DFT results

Within HSE, the (0001) Li₃Bi surface (P6₃/mmc) (12.7 Å thick) is found to have an ionisation energy of 3.26 eV. As measured, Li3Bi (Fm-3m) has an ionisation energy of 3.6 eV (photoemissive threshold).
A 2D slab of monoclinic GaTe (C2/m) (2-layer slab) was studied in PBE+D3(BJ), where its cleaving energy equals 0.35 J/m2.
the (112̄0) Mg₃STe₂ surface (P3m1) (10.9 Å thick) was studied in HSE06@PBE, where its ionisation energy equals 6.15 eV.
Within LDA, As substituting for Se (next to 1 Bi and 2 Sb) in a sheet of BiSbSe2Te (1 in 8) (remark: doubtful) is found to have a net spin magnetization integrated over the cell of 0.016 μB and a largest single-site spin moment (m_max) of 0.002 μB.
wurtzite SnC (P63mc) was studied in GGA-PBEsol, where its highest Gamma-point phonon wavenumber of the calculated cell equals 639.7 cm⁻¹.
Within rev-vdW-DF2, Fe2SSe (P4/nmm) (under +1.5% of biaxial strain in the (001) plane) (remark: doubtful) is found to have a density of states within about 0.4 eV of the Fermi energy of 0.691 states/eV per atom.
Within SevenNet-l3i5 (machine-learned potential), the (11-20) surface of AlB2-type ZrB2 (P6/mmm) (9.4 Å film) is found to have a γ_surf of 2.42 J/m2.
the (001) α-PbO2-type TiO₂ surface (12.2 Å thick) was studied in r²SCAN+rVV10 (remark: doubtful: it includes the strain energy of another functional's geometry), where its γ_surf equals 1.60 J/m2. Experimentally, TiO2 (rutile, P42/mnm) has a mean surface energy of 2.2 J/m² (anhydrous surface).
Within GGA-PBE, CdHfO₃ (Cm) is found to have a heat of formation of -2.47 eV per atom.
A 2D slab of Ge₂Sb₄SeTe₇ (Cm) (2-layer slab) was studied in rVV10 (remark: doubtful), where its workfunction equals 5.34 eV.
Aluminum substituting for tin (6-fold site) in shandite Co₃Sn₂S₂ (1-in-8 replacement) was studied in GGA-PBEsol, where its substitution energy equals -0.28 eV.
the (111) L12 ZrIr₃ surface (Pm3̄m) (6.9 Å thick) was studied in GGA-PBE, where its workfunction equals 4.82 eV.
Within LDA, the (112̄0) NbVC surface (P3m1) (7.6 Å thick) is found to have a γ_surf of 3.63 J/m2.
Within PET-OMat-S+D3(BJ) (machine-learned potential), a 2D slab of ordered GaTe₀.₅Se₀.₅ (P3̄m1) (1 monolayer) is found to have a cleaving energy of 0.30 J/m2.
Within GGA-PBEsol, TiSi₂O₆ (C222) is found to have a heat of formation of -2.92 eV per atom.
Within GGA-PBEsol, Cs₂PdCl₆ (Fm3̄m) is found to have a ρ of 3.700 g/cm3, a ⟨dNN⟩ of 2.602 Å, a lattice constant a of 10.16 Å and a Cs–neighbour distance averaged over the 12 closest atoms of 3.601 Å. In the lab, it shows a = 10.16 Å (K2PtCl6 type).
A thin (111)-oriented layer of SrH₂ (about 10 Å thick, with bromine in place of the outermost hydrogen) was studied in WC, where its CBM depth below vacuum equals 4.62 eV.
Ba2ZrTiO6 (P4mm) was studied in GGA-PBEsol, where its ρ equals 6.179 g/cm3, its ⟨dNN⟩ equals 2.133 Å, its lattice constant a equals 5.734 Å, its c-axis lattice parameter equals 4.167 Å and its Ba–neighbour distance averaged over the 8 closest atoms equals 2.856 Å.
Within GGA-PBEsol, the (110) CoCuAl surface (I4mm) (4.0 Å thick) is found to have a net spin moment of 0.36 μ_B/atom.
Within GGA-PBEsol, Ge substituting for P in InGaP2 (R-3m) (1 in 14) is found to have a density of states within about 0.4 eV of the Fermi energy of 0.324 states/eV per atom.
Within PBE+rVV10L, the (010) Ti₃MoCN surface (Imm2) (4.2 Å thick) is found to have a density of states within about 0.2 eV of the Fermi energy of 0.837 states/eV per atom.
Within optB88-vdW, bismuth substituting for tellurium in MoSeTe (P6̄m2) (1-in-8 replacement) (remark: doubtful: the moment doesn't fit the electron count, so bands are partly filled on this k-mesh) is found to have a net spin magnetization integrated over the cell of 0.751 μB and a largest single-site spin moment (m_max) of 0.095 μB.
the (110) RuNiAl₂ surface (P4/mmm) (12.6 Å thick) was studied in LDA (VWN), where its computed E_gap equals 0.00 eV.
Within r²SCAN+rVV10, TaNbW₂SeS₇ (Pm) is found to have a density of states within about 0.4 eV of the Fermi energy of 0.325 states/eV per atom.